Relaxed structures from a DFT study of the aqueous half-reaction [Cu(C2H4NO2)(H2O)3]⁺ + e⁻ ⇌ [Cu(C2H4NO2)(H2O)] + 2 H2O; ligand, in any protonation state: acetohydroxamate

They can include metastable forms and fragments. Learned potentials proposed many of the starting structures.

A dissolved species (2 C, 1 Cu, 6 H, 1 N and 3 O atoms, singlet), relaxed in B3LYP-D4 in a continuum of water:
13
pbc="F F F"
Cu 0.788 1.733 0.116
C -1.06 -2.201 -0.053
C -0.333 -0.895 0.107
O -0.674 0.142 -0.533
N 0.693 -0.867 0.951
O 1.432 0.254 1.178
H -1.011 -2.515 -1.107
H -2.12 -2.058 0.206
H -0.637 -2.994 0.58
O 0.526 3.518 -0.646
H 0.979 -1.696 1.471
H 0.086 3.528 -1.513
H 1.331 4.052 -0.757

A dissolved species (2 C, 1 Cu, 8 H, 1 N and 4 O atoms, singlet), relaxed in B3LYP-D4 in a continuum of water:
16
pbc="F F F"
Cu -1.142 0.997 0.126
C 2.529 -1.11 -0.575
C 1.066 -0.826 -0.332
O 0.231 -1.787 -0.333
N 0.647 0.42 -0.126
O 1.691 1.389 -0.235
H 2.676 -2.194 -0.66
H 3.148 -0.714 0.244
H 2.87 -0.624 -1.502
O -2.307 -1.099 0.02
O -2.807 2.024 0.356
H 1.61 1.929 0.568
H -2.579 -1.359 0.913
H -1.377 -1.456 -0.089
H -3.523 1.539 0.798
H -2.735 2.871 0.826

A dissolved species (2 C, 1 Cu, 6 H, 1 N and 3 O atoms, singlet), relaxed in B3LYP-D4 in a continuum of water:
13
pbc="F F F"
Cu -0.253 -1.179 0.901
C -0.51 1.362 -1.119
C 0.882 1.012 -0.666
O 1.89 1.672 -1.059
N 1.014 -0.021 0.165
O 2.366 -0.256 0.519
H -0.562 1.292 -2.217
H -0.733 2.402 -0.836
H -1.271 0.699 -0.682
O -1.505 -2.41 1.682
H -1.962 -3.001 1.058
H -2.203 -2.019 2.235
H 2.846 0.448 0.021

A dissolved species with 12 outer waters (2 C, 1 Cu, 30 H, 1 N and 15 O atoms, singlet), relaxed in B3LYP-D4 in a continuum of water:
49
pbc="F F F"
Cu 0.093 0.705 -0.969
C 1.094 3.636 -2.067
C 2.168 2.639 -1.734
O 3.402 2.922 -1.849
N 1.781 1.442 -1.309
O 2.891 0.6 -1.025
H 1.2 3.946 -3.117
H 1.221 4.529 -1.436
H 0.087 3.223 -1.911
O -1.634 -0.014 -0.61
H -1.666 -1.003 -0.762
H -1.855 0.107 0.363
H 3.67 1.172 -1.232
O -1.916 0.116 2.004
H -1.654 -0.836 2.097
H -2.772 0.183 2.493
O 2.4 -0.081 1.688
H 1.668 0.545 1.906
H 2.657 0.147 0.771
O -1.593 -2.66 -0.808
H -0.664 -2.949 -1.006
H -2.171 -3.144 -1.417
O -4.207 -0.101 3.51
H -3.971 -1.044 3.694
H -5.026 -0.142 2.992
O -1.298 -2.541 1.993
H -0.306 -2.591 1.967
H -1.565 -2.7 1.063
O 1.389 -2.641 1.634
H 1.344 -2.881 0.682
H 1.752 -1.721 1.649
O 1.021 -3.289 -1.077
H 1.548 -2.694 -1.675
H 1.259 -4.194 -1.33
O 0.33 1.649 2.336
H 0.283 2.339 1.657
H -0.516 1.146 2.245
O -3.446 1.399 -2.237
H -4.339 1.141 -1.965
H -2.85 0.883 -1.652
O 4.179 5.41 -2.617
H 3.881 4.499 -2.362
H 4.56 5.306 -3.502
O -3.228 -2.634 3.96
H -3.818 -3.385 3.798
H -2.526 -2.701 3.269
O 2.482 -1.623 -2.625
H 1.981 -1.292 -3.387
H 2.684 -0.823 -2.088

A dissolved species with 12 outer waters (2 C, 1 Cu, 30 H, 1 N and 15 O atoms, singlet), relaxed in B3LYP-D4 in a continuum of water:
49
pbc="F F F"
Cu 0.228 0.508 -0.67
C -1.288 -3.52 -1.431
C -0.647 -2.217 -1.064
O -1.04 -1.115 -1.567
N 0.346 -2.234 -0.193
O 0.962 -1.084 0.205
H -1.2 -3.669 -2.519
H -2.36 -3.471 -1.185
H -0.83 -4.37 -0.908
O -0.092 2.363 -1.133
H 0.656 -3.088 0.305
H -0.728 2.449 -1.9
H 0.769 2.822 -1.363
O -2.134 0.919 2.154
H -1.724 1.784 1.933
H -2.524 0.611 1.303
O -2.181 -0.204 -3.832
H -1.64 -0.443 -4.6
H -1.761 -0.665 -3.065
O -0.74 3.234 1.394
H -0.581 3.053 0.438
H -1.054 4.149 1.449
O 1.504 2.04 2.577
H 1.122 1.142 2.703
H 0.754 2.56 2.213
O 2.329 3.363 -1.501
H 2.761 2.881 -0.742
H 2.429 4.305 -1.298
O 0.196 -0.455 2.701
H 0.497 -0.711 1.788
H -0.687 -0.033 2.548
O 0.201 -2.972 3.74
H 0.129 -2.035 3.419
H -0.707 -3.241 3.945
O -1.913 2.41 -3.064
H -1.711 2.955 -3.839
H -2.002 1.483 -3.408
O 1.167 -4.327 1.549
H 2.128 -4.389 1.654
H 0.847 -3.878 2.372
O 3.392 1.97 0.553
H 3.489 1.024 0.289
H 2.723 1.967 1.281
O 3.589 -0.728 -0.166
H 3.789 -0.808 -1.11
H 2.623 -0.95 -0.086
O -3.208 0.086 -0.287
H -3.41 0.876 -0.81
H -2.472 -0.349 -0.77

A dissolved species with 12 outer waters (2 C, 1 Cu, 32 H, 1 N and 16 O atoms, singlet), relaxed in B3LYP-D4 in a continuum of water:
52
pbc="F F F"
Cu 0.373 0.241 1.353
C 2.628 -2.984 -0.237
C 1.503 -2.17 0.342
O 0.298 -2.612 0.295
N 1.723 -0.972 0.849
O 3.048 -0.509 0.66
H 2.278 -4.003 -0.438
H 3.494 -3.007 0.44
H 2.966 -2.528 -1.182
O -1.946 -2.447 1.838
O -1.05 1.447 1.801
H 3.189 0.175 1.374
H -2.4 -3.235 1.458
H -1.096 -2.401 1.335
H -1.899 0.924 1.789
H -1.173 2.114 1.068
O 1.692 3.362 1.868
H 1.535 3.318 0.894
H 0.825 3.178 2.263
O 1.991 0.7 -1.728
H 1.716 1.606 -1.445
H 2.503 0.348 -0.971
O 3.42 1.362 2.505
H 2.777 2.094 2.312
H 3.197 1.056 3.397
O -1.465 2.94 -0.378
H -2.081 3.71 -0.364
H -1.948 2.181 -0.801
O -0.401 -0.815 -1.858
H 0.426 -0.282 -1.808
H -0.303 -1.485 -1.151
O -0.531 -4.996 -0.578
H -0.142 -4.12 -0.302
H -0.54 -4.975 -1.546
O 1.162 3.159 -0.835
H 1.381 3.928 -1.382
H 0.169 3.141 -0.771
O -2.645 0.66 -1.242
H -2.923 0.341 -0.357
H -1.846 0.121 -1.466
O -3.177 -0.124 1.43
H -2.789 -1.032 1.596
H -4.009 -0.083 1.925
O -2.978 -4.744 0.636
H -2.144 -4.891 0.12
H -3.654 -4.546 -0.03
O 3.474 0.628 -4.045
H 2.956 0.089 -4.661
H 2.932 0.656 -3.22
O -3.114 5.146 -0.308
H -3.591 5.22 0.534
H -3.814 5.115 -0.98

A dissolved species with 12 outer waters (2 C, 1 Cu, 32 H, 1 N and 16 O atoms, singlet), relaxed in B3LYP-D4 in a continuum of water:
52
pbc="F F F"
Cu -1.019 0.909 -0.088
C -2.421 2.74 -2.47
C -0.935 2.536 -2.566
O -0.261 3.029 -3.529
N -0.346 1.825 -1.612
O 1.058 1.726 -1.853
H -2.902 2.332 -3.373
H -2.638 3.819 -2.432
H -2.843 2.252 -1.581
O -2.395 0.287 1.187
H -3.313 0.152 0.839
H -2.168 -0.568 1.635
H 1.173 2.229 -2.698
O 0.558 -0.129 1.108
H 1.523 0.095 1.096
H 0.347 -0.272 2.056
O 2.861 -1.538 3.229
H 3.065 -0.738 2.703
H 2.808 -2.246 2.54
O 0.062 -2.714 0.421
H 0.265 -1.748 0.508
H -0.251 -2.842 -0.487
O 1.707 -0.933 -2.274
H 1.463 0.01 -2.122
H 0.965 -1.441 -1.914
O 0.273 -0.931 3.788
H 1.228 -1.196 3.701
H 0.23 -0.305 4.525
O -4.929 -0.34 0.476
H -4.897 -1.134 1.067
H -5.006 -0.696 -0.423
O -1.804 -2.114 2.396
H -1.144 -1.778 3.043
H -1.255 -2.504 1.678
O -1.545 4.504 -5.411
H -1.067 3.969 -4.725
H -0.844 4.923 -5.93
O 3.835 -1.471 -0.682
H 4.642 -1.576 -1.209
H 3.102 -1.295 -1.329
O 2.718 -3.325 1.105
H 1.776 -3.241 0.838
H 3.194 -2.759 0.457
O 3.225 0.447 1.198
H 3.577 -0.141 0.491
H 3.169 1.353 0.809
O 2.656 2.892 0.094
H 3.348 3.387 -0.37
H 2.069 2.546 -0.617
O -4.558 -2.364 2.292
H -3.577 -2.353 2.381
H -4.78 -3.27 2.031
